DFT results

Calculations on a Zn atom (neighbours O at 1.91, 1.99, 2.00 and 2.10 Å; nearest metal Zn at 2.84 Å) in amorphous In-Zn-O with In:Zn = 1:2 (defect-free, quenched sample 4) with DFT-r2SCAN (remark: not checked against measurements; a learned potential made the glass) yield a ΔEB(Zn 1s, initial state) with respect to the pristine-film Zn average of 0.05 eV.
With DFT-r2SCAN, we obtain for F on O's site in amorphous InGaZnO4 (at an O site originally bonded to Ga at 1.92 Å, Zn at 1.94 Å, Zn at 1.99 Å, Zn at 2.06 Å) (remark: a learned potential made the glass; not checked against measurements; one site in one model) a Fermi level, counted upwards from the conduction band minimum, at which the ion takes two electrons and parts into a neutral O vacancy and a distant ion (charge +1) of 0.82 eV.
With LAK ΔSCF on r2SCAN geometries, we obtain for a Ti atom (bonded to 5 N at 2.08 to 2.17 Å and 1 O at 2.09 Å; bonded to the added O; 4.4 Å into the electrode from the electrode's other outer plane) at interstitial O (2.4 Å into the electrode from the electrode's outer plane) in a stack of monoclinic HfO2(010) between TiN(001) electrodes with 7.5 more O per nm² (remark: atoms' shifts narrowly missed their lab check; one small model of the interface; includes a wider rearrangement of the stack) a XPS binding-energy shift of Ti 2p from the same atom's defect-free value of 0.13 eV.
Calculations on the (100) Si1 Ti1 surface (Pnma) (FeB-type structure, axes b < c < a, 19.5 Å slab, with a stepped cut in a cell of 4.99 × 7.26 Å) with DFT-r2SCAN (remark: r2SCAN probably overstates the clean faces' magnetism) yield an electron work function (the lower of its 2 distinct values) of 3.3 eV and an electron work function (the higher of its 2 distinct values) of 5.0 eV.
Calculations on the etch step (*O)2Si(OH)2 + H2O(g) → (*O)Si(OH)3 + *OH (H2O breaking the Si-O back bond, with a neighbouring group of the surface as the proton's relay; once the site has reacted with 1 H2O) on a-SiO2 with a free-OH surface coverage of 1.4 groups/nm² (at the Si that starts bonded to O at 1.61, O at 1.62, O at 1.63 and O at 1.63 Å, whose 1.63 Å bond breaks, 1.45 nm² cell) with RPBE//r2SCAN+rVV10 (remark: not checked against measurements; one patch of a glass that a learned potential made; one site of one small amorphous model; the surface is metastable, as it has a lower form) yield an initial-state adsorption energy Ead (negative for binding) of -0.01 eV, a reaction energy ΔEr (product relative to isolated reactants) of 0.24 eV and a reaction energy at the most favourable site found (product relative to separated reactants) of -0.39 eV.
With transition-state theory on rev-vdW-DF2 with r2SCAN+rVV10's prefactor, we obtain for a single Ga adatom on one-layer WSe2 (remark: the same calculation in r2SCAN+rVV10 missed its lab check on barriers; only a scale, as the barrier is under 3 kT) a surface-diffusion hop rate per path, lowest-barrier direction, 250 °C of 9.1e+10 s⁻¹ and a surface-diffusion hop rate per path, lowest-barrier direction, 400 °C of 1.7e+11 s⁻¹.
With DFT (LDA), we obtain for layered hexagonal GaN co-doped with 8.33 cat% Be and 8.33 cat% Sn, held flat (stress-free, one quasi-random Ga40Be4Sn4N48 cell) (remark: the same calculation in HSE06 missed its lab check) a calculated bandgap energy (counting any defect levels) of 1.3 eV.
Calculations on an additional rhodium atom in the amorphous TeO2 matrix (charge +1, Fermi level at mid-gap, mean over cells' lowest sites) with HSE06 on r2SCAN geometries (remark: not checked against measurements; a learned potential made the glass) yield a solution energy relative to a free rhodium atom of -3.83 eV.
With PBEsol with a finer k-mesh on r2SCAN+rVV10 geometries, we obtain for an MFM capacitor at V = 0 (film: Pca21 ZrO2 (001), both electrodes: IrO2 (100) with O termination) (8 cation planes thick, rutile IrO2 strained to fit the film, single domain, polarization counted from cubic fluorite, polarized from bottom to top, with one O moved from the film's outermost layer into the electrode at the bottom interface, one per 80 Å², neutral cell) (remark: the same calculation in r2SCAN+rVV10 missed its lab check; an electrode reconstructed; the film didn't stay uniform, so its phase and any polarization are only the starting ones) a net energy of relocating that O atom into the electrode of 5.56 eV.
Calculations on Ga on the As site complexed with a vacant As site in As1 Ga1 (charge 0, spin 1/2, about C1 symmetry, nucleus: Ga with 3 As at 2.50 to 2.63 Å and 1 Ga at 2.80 Å, 5.2 Å from the atom with the most spin) with PBEsol on HSE06 geometries yield a spin density integrated over the atom's Voronoi cell of -0.001 electrons.
Calculations on Au/Pt(111) (single adatom, B step, triangular microfacet) with transition-state theory on RPBE with PBEsol's prefactor (remark: the same calculation in r2SCAN+rVV10 missed its lab check on barriers; the program warned about an electronic state) yield a hop-over (roll-over) step-descent rate per path at 25 °C of 3.1e+08 s⁻¹, a hop-over (roll-over) step-descent rate per path at 100 °C of 1.7e+09 s⁻¹, a hop-over (roll-over) step-descent rate per path at 250 °C of 1.2e+10 s⁻¹ and a hop-over (roll-over) step-descent rate per path at 400 °C of 3.5e+10 s⁻¹.
Calculations on a cubic ZnO (100) slab model (rock salt, Fm-3m, 8 cation layers, no substrate) (2×2 cell, with 2 HF taken up on each face per 36 Å² cell) with r2SCAN+rVV10 (remark: not checked against measurements) yield a mean nearest-neighbor cation–anion distance in cation layer 1 from the surface (two-face average) of 1.961 angstrom, a mean nearest-neighbor cation–anion distance in cation layer 2 from the surface (two-face average) of 2.141 angstrom, a mean nearest-neighbor cation–anion distance in cation layer 3 from the surface (two-face average) of 2.128 angstrom and a mean nearest-neighbor cation–anion distance in cation layer 4 from the surface (two-face average) of 2.130 angstrom.
With r2SCAN molecular dynamics, we obtain for the recoil ejection of F from the surface of surface-fluorinated bixbyite In2O3(111), 3.4 bridging F nm⁻² (kick along the outward normal to the F atom, which has 3 F-In bonds to the surface and lies 0.32 Å below the highest atom, 1.78 nm² cell at 0 K, one trajectory after a recoil of 6.236 eV) an attractive force drawing F back to the surface after 6.89 fs of 2.26 eV/Å, an attractive force drawing F back to the surface after 14.51 fs of 2.70 eV/Å, an attractive force drawing F back to the surface after 21.87 fs of 2.34 eV/Å, an attractive force drawing F back to the surface after 32.48 fs of 1.55 eV/Å, an attractive force drawing F back to the surface after 45.39 fs of 0.82 eV/Å and an attractive force drawing F back to the surface after 57.8 fs of 0.47 eV/Å.
With ωB97M-V/C-PCM//B3LYP-D4, we obtain for the wet-etch step in which water, helped by H3PO4, breaks the Si-O bond of Si(OH)2F-OH in aqueous solution (3 further explicit waters, etchant at 1 mol/L, associative path) (remark: this method missed its lab check; in ωB97M-V/SMD it lies below a neighboring minimum, so is no barrier from that side) a Gibbs free energy of TS2 (2 H transfers) relative to the separated reactants at 25 °C of 49.5 kJ/mol.
Calculations on a near-interface Ga dangling bond with three N back-bonds at SiO2 on both polar faces of GaN (0.7 Å into the GaN from interface 1, the Ga face, (0001), of GaN against SiO2, total charge 0, reaction: among the atoms of Ga-H + HF, a step that breaks Ga-O and F-H and forms Ga-F and H-H) with DFT-r2SCAN (remark: one path at one site in one model; a more direct path may be much lower; the H2 is bound to the site; an end point may not be fully relaxed; the top is that of the reactants' approach, before the bond breaks; more than one step, with one saddle converged; not checked against measurements) yield a transition-state energy relative to the isolated neutral passivated site and gas-phase HF of 0.07 eV.
Calculations on the band of the antisymmetric deformation of CH3 bonded to Al and Ru (the lower in wavenumber of 2 such; one mode per cell) at the reacting site after the step AlMe3 → AlMe2* + Me* on Ru(0001), with a quarter layer of O in hcp hollows (2×2) (1.0 nm² cell) with DFT-PBEsol (remark: such values missed their lab check in r2SCAN+rVV10; the product may have lower forms) yield a vibrational frequency in the harmonic approximation of 1277 cm-1.
Calculations on the reaction of the HF2⁻ anion with Sc(OH)F(H2O)–OSc(OH)2(H2O) (model compound for Sc2O3) that cleaves the Sc–O linkage in water (3 further explicit waters, etchant at 1 mol/L, a path on which the metal first binds the new group) with ωB97M-V/SMD//B3LYP-D4 (remark: this method missed its lab check; the metal has fewer neighbors than in many solids, so may react far more easily than its film; the metal may hold too few waters; ωB97M-V's barriers on metals are below measured ones; forms with a further bridge, which can be much lower, were left out) yield an electronic part (gas phase) of the Gibbs activation barrier at 25 °C of 46.5 kJ/mol, a continuum solvation contribution to the Gibbs energy of activation at 25 °C of 11.3 kJ/mol, a ZPE correction to the activation free energy at 25 °C of -3.9 kJ/mol, a thermal enthalpy term in the activation free energy at 25 °C of -0.8 kJ/mol and a -TΔS term in the Gibbs free energy barrier at 25 °C of -0.3 kJ/mol.
Calculations on a 3-layer stack of α-In2Se3-type In2S3 (fourfold side up) in AcBbA BaCcB CbAaC stacking (sites lettered from the bottom, anions in capitals) with r2SCAN+rVV10 (remark: not checked against measurements; rough, as the gap is nearly or fully closed) yield a CBM weight on layer 2 from the bottom of 0.00 % and a CBM weight on layer 3 from the bottom of 0.00 %.
Calculations on an O atom (bonded to 3 In and 1 Zn; 3.52 Å from the defect) at interstitial H (charge -1; as a hydroxyl; nearest metals Zn at 2.4 Å, In at 2.6 Å, Ga at 2.6 Å, In at 2.7 Å and In at 2.9 Å) in a-In–Ga–Zn–O with cation ratio In:Ga:Zn = 3:1:1 with HSE06 on r2SCAN geometries (remark: such values missed their lab check; a learned potential made the glass; metals trap two of the electrons, and in HSE06 such forms are almost never as stable as charge +1; includes a lasting rearrangement of the glass) yield a ¹⁷O QCC (C_Q) of 1.34 MHz.
With RPBE//rev-vdW-DF2, we obtain for the reaction MoCp2Cl2* → Mo(cyclo[CCHCHCHCH])CpCl2* + H* on Mo(110) precovered with 11.4 Si per nm² (1.75 nm² cell) (remark: the surface itself rearranges; the reactant is unbound in this method, so this means little) a transition-state energy relative to the adsorbed reactant of 1.13 eV.
Calculations on the gas-phase protolysis MgCp2 + HCl → MgCpCl + CpH with PBE0-D3(BJ)//ωB97X-D3(BJ) (remark: the same calculation in ωB97M-V missed its lab check on activation energies; a lower saddle may exist) yield an activation enthalpy ΔH‡ at 298 K for the singlet pathway from isolated reactants of 10.9 kJ/mol.
Calculations on the splitting of surface-bound H2O into surface-bound OH and H on the Al/Rh-terminated (110) face of RhAl already carrying 3.0 AlCl adsorbates per square nanometer (1.01 nm² cell) with rev-vdW-DF2 (remark: this method missed its lab check on clean surfaces' barriers; the search may have missed a lower arrangement of the layer; any barrier to entering the layer is left out) yield an ETS − E(gas-phase reactant) of -0.02 eV.
With r2SCAN ΔSCF on r2SCAN+rVV10 geometries, we obtain for a surface Cu atom (bonded to 8 Cu, and to O of the adsorbate; 0.1 Å above the adsorbate-free surface's top heavy atom; one of 2 alike) beside intact adsorbed hexafluoroacetylacetone (enol) on clean (100) surface of copper (coverage 0.99 per nm²) (remark: its lab check passed, but had no case like this) a Cu 2p3/2 core-level binding energy (CLBE, Fermi-level reference, aligned to one measured peak) of 932.33 eV, a ΔBE(Cu 2p3/2) vs. the substrate peak of -0.47 eV, a ΔBE_initial(Cu 2p3/2) vs. substrate peak of -0.62 eV and a final-state term of ΔEB(Cu 2p3/2) relative to the substrate peak of 0.15 eV.
With r2SCAN on r2SCAN+rVV10 geometries, we obtain for a W atom (in C5O5W; bonded to 5 C, and to O of the surface) of the adsorbed product of the step W(CO)6 → W(CO)5* + CO on OH-terminated m-HfO2(-111) (terminal OH: 2.3 nm⁻², bridging OH: 2.3 nm⁻²) (coverage 0.76 per nm²) (remark: the product may have lower forms) a Bader charge on W in the ground state of 1.63 e, a Q_Bader of W (final state, incl. core-hole charge) of 1.38 e and an adsorbate Bader electron gain in the core-hole state (overstates charge transfer) of 0.18.